the reaction chd* → cyclo[CH2CHCHCHCHCH]* + H* on Rh(100), chd: 1,3-cyclohexadiene by RPBE//rev-vdW-DF2 -> E$_{TS}$ − E$_{IS}$, with the adsorbed reactant as initial state 0.29 eV, transition-state energy referenced to the vapor-phase reactant -0.72 eV